Computed values

We ran DFT-LDA on polar o-Hf0.5Zr0.5O2 with 6.25% of the cations replaced by Al and 1.56% of the O sites left vacant as compensation (film orientation (001), biaxial strain -1%, one Hf15Zr15Al2O63 SQS, switching path: uniform, via tetragonal) (remark: not checked against measurements; the tetragonal structure is distorted) and found that its ferroelectric switching barrier is 53.6 meV per formula unit, its energy difference between the reversed and initial states at fixed dopant positions is 41.8 meV per formula unit and its ½ΔP on switching, c-axis component is 50.5 μC/cm2.
When polar orthorhombic (Pca21) Hf0.5Zr0.5O2 with Bi on 12.5% of the cation sites and compensating vacancies on 3.12% of the O sites (stress-free, one quasi-random Hf14Zr14Bi4O62 cell, uniform polarization reversal with oxygen crossing the cation planes, through Pbcm) is calculated with HSE06 on r²SCAN+rVV10 geometries (remark: not checked against measurements), the ferroelectric switching barrier is 195.0 meV per formula unit.
When polar o-ZrO2 with 6.25% of the cations replaced by In and 1.56% of the O sites left vacant as compensation (σ = 0, Zr30In2O63 SQS (one configuration), homogeneous P reversal through P4_2/nmc) is calculated with HSE06 on r²SCAN+rVV10 geometries (remark: not checked against measurements), the ferroelectric switching barrier is 30.3 meV per formula unit.
When wurtzite Zn0.67Mg0.33O with gallium substituted on 12.5% of cation sites and a compensating cation-vacancy concentration of 6.25% of cation sites (no applied stress, one quasirandom Zn23Mg16Ga6O48 supercell, lowest-energy route found for polarity inversion of 48 f.u., path unconstrained) is calculated with r²SCAN (remark: not checked against measurements), the ferroelectric switching barrier is 17.5 meV per formula unit.
We ran HSE06 on r²SCAN+rVV10 geometries on polar orthorhombic (Pca21) Hf0.5Zr0.5O2 with W on 12.5% of the cation sites and compensating vacancies on 6.25% of the cation sites (stress-free, one quasi-random Zr14Hf12W4O64 cell, uniform polarization reversal with the polar and spacer layers swapping roles) (remark: not checked against measurements; the polar phase is strongly distorted) and found that its ferroelectric switching barrier is 63.4 meV per formula unit.
When polar orthorhombic Hf0.5Zr0.5O2 (space group 29) with a cation-site Ge fraction of 6.25% ((001) film, in-plane biaxial strain +1%, a single quasi-random Hf15Zr15Ge2O64 configuration, best (lowest) unconstrained path found for reversing P in 32 f.u.) is calculated with GGA-PBEsol (remark: not checked against measurements; the path passes a structure below both polar states), the ferroelectric switching barrier is 4.2 meV per formula unit.
When polar o-Hf0.5Zr0.5O2 with 3.12% of the cations replaced by Mg and 1.56% of the O sites left vacant as compensation (ε = -1% (biaxial), (001) film, Zr16Hf15MgO63 SQS supercell, uniform P reversal, oxygen moving across the cation planes via a Pbcm structure) is calculated with DFT-LDA (remark: not checked against measurements), the ferroelectric switching barrier is 140.6 meV per formula unit, the energy difference between the reversed and initial states at fixed dopant positions is 0.4 meV per formula unit and the ½ΔP on switching, c-axis component is 65.9 μC/cm2.
When Ga/Ta co-substituted Pca2₁ Hf0.5Zr0.5O2 (Ga on 3.12% of cation sites, Ta on 3.12% of cation sites) (stress-free cell, one SQS of composition Hf15Zr15GaTaO64, uniform +P to -P reversal, polar ↔ spacer layers) is calculated with HSE06 on r²SCAN+rVV10 geometries (remark: not checked against measurements; may be too low, as this method's own top may lie elsewhere; another path to the same state is lower), the ferroelectric switching barrier is 29.7 meV per formula unit.